Relaxed structures from a DFT study of F on O's site next to Y on Zr's site in ZrO2 (P21/c); on the O site with 3 Zr at a mean 2.09 Å

They can include metastable forms, forms that only their symmetry keeps from distorting, and reference structures, such as a clean host or a free molecule. Many lattices were held, and may come from another functional. Learned potentials proposed many of the starting structures, and made any amorphous part.

A supercell with the defect (1 F, 95 O, 1 Y and 47 Zr atoms, charge +1, net moment 1 μB), relaxed in HSE06:
144
Lattice="-4.2917 -10.4497 -5.2508 4.2917 -10.4497 5.2508 -11.1685 5.2249 5.2802" pbc="T T T"
Zr -3.376 -10.216 -3.713
O -4.954 -9.11 -2.724
O -4.499 -11.807 -2.471
O -4.493 -6.562 -2.509
O -2.611 -14.781 -1.83
O -7.774 -9.568 -1.832
O -2.622 -9.553 -1.827
O -2.637 -4.308 -1.82
Zr -6.058 -10.669 -1.515
Zr -6.096 -5.485 -1.525
Zr -3.805 -13.29 -1.075
Zr -8.977 -8.073 -1.081
Zr -3.83 -8.057 -1.093
O -2.091 -17.393 -0.785
O -7.248 -12.166 -0.786
O -2.107 -12.168 -0.786
O -7.263 -6.97 -0.782
O -12.431 -6.935 -0.766
O -2.119 -6.925 -0.8
O -5.378 -14.407 -0.107
O -0.2 -14.382 -0.108
O -10.539 -9.184 -0.095
O -5.391 -9.189 -0.111
O -0.253 -9.146 -0.125
O -10.525 -3.955 -0.097
O -5.413 -3.977 -0.117
O -0.252 -3.943 -0.122
O -0.145 -19.535 -0.042
O -4.922 -11.721 0.141
O -10.091 -6.501 0.144
O -4.933 -6.497 0.121
O -3.047 -13.964 0.809
O -8.209 -8.737 0.82
O -3.073 -8.715 0.799
O -13.302 -3.513 0.836
O -8.205 -3.499 0.817
O -3.059 -3.493 0.77
Zr -1.323 -18.061 1.103
Zr -6.487 -12.838 1.115
Zr -1.347 -12.839 1.092
Zr -11.65 -7.62 1.124
Zr -6.491 -7.624 1.114
Zr -1.372 -7.581 1.095
Zr -11.624 -2.389 1.136
Zr -6.5 -2.39 1.128
Zr -1.3 -2.445 1.183
Zr -4.258 -15.458 1.546
Zr 0.911 -15.443 1.536
Zr -4.245 -10.232 1.532
Zr 0.762 -10.153 1.504
Zr -9.393 -5.007 1.543
Zr -4.244 -5.002 1.534
Zr 0.93 -5.021 1.529
Zr -4.234 0.215 1.532
Zr -9.401 -10.226 1.563
O -2.55 -16.581 1.846
O -2.523 -11.337 1.837
O -7.676 -6.114 1.833
O -2.536 -6.096 1.842
O -2.508 -0.906 1.791
O -7.687 -11.344 1.861
O -12.845 -6.13 1.869
O -7.68 -0.899 1.863
O -5.816 -14.331 2.523
O -0.688 -14.341 2.518
O -10.963 -9.097 2.536
O -5.808 -9.107 2.52
O -0.76 -9.084 2.49
O -10.954 -3.887 2.538
O -5.801 -3.881 2.509
O -0.65 -3.888 2.522
O -5.812 1.335 2.523
O -0.195 -11.804 2.747
O -5.341 -6.568 2.741
O -5.359 -17.027 2.774
O -10.502 -11.771 2.783
O -5.351 -11.796 2.762
O -10.504 -6.565 2.773
O -0.209 -6.558 2.758
O -10.509 -1.354 2.78
O -5.354 -1.343 2.766
O -8.639 -14.79 3.448
O -3.494 -14.792 3.44
O -3.492 -9.575 3.44
O 1.549 -9.534 3.355
O -8.623 -4.33 3.43
O -3.472 -4.322 3.423
O -8.631 0.896 3.448
O -8.638 -9.556 3.478
Zr -6.91 -10.673 3.735
Zr -1.781 -10.671 3.743
Zr -12.082 -5.445 3.741
Zr -6.907 -5.443 3.726
Zr -6.922 -15.896 3.752
Zr -12.062 -10.664 3.766
Zr -1.77 -5.449 3.751
Zr -12.079 -0.217 3.754
Zr -6.916 -0.221 3.757
Zr 0.347 -13.355 4.146
Zr -4.652 -8.052 4.146
Zr -9.786 -13.253 4.19
Zr -4.677 -13.285 4.169
Zr -9.817 -8.028 4.176
Zr 0.468 -8.046 4.163
Zr -9.82 -2.844 4.171
Zr -4.668 -2.832 4.164
Zr -9.836 2.396 4.171
F 2.135 -12.228 4.414
O -8.089 -12.162 4.49
O -2.954 -12.176 4.473
O -8.072 -6.962 4.455
O -2.949 -6.957 4.46
O -8.122 -1.72 4.49
O -6.234 -9.177 5.148
O -1.086 -9.192 5.148
O -6.231 -3.958 5.135
O -10.928 -11.679 5.407
O -5.769 -11.711 5.394
O -0.622 -11.743 5.376
O -10.967 -6.46 5.387
O -5.749 -6.487 5.352
O -0.645 -6.494 5.399
O -10.941 -1.264 5.403
O -5.786 -1.268 5.4
O -10.984 3.918 5.45
O 1.266 -8.754 6.033
O -3.919 -8.728 6.062
O -9.068 -8.632 6.137
O -9.039 -3.589 6.062
O -3.899 -3.505 6.054
O -9.069 1.705 6.062
Zr -7.236 -7.693 6.318
Zr -2.199 -7.625 6.378
Zr -7.336 -2.388 6.371
Zr -5.083 -10.245 6.808
Zr -5.084 -5.003 6.785
O -8.669 -6.223 7.004
O -8.538 -11.309 7.098
O -3.378 -6.114 7.097
O -8.548 -0.917 7.12
O -6.621 -3.834 7.749
O -6.664 -9.138 7.779
O -6.217 -6.608 7.929
Y -7.739 -5.315 9.027
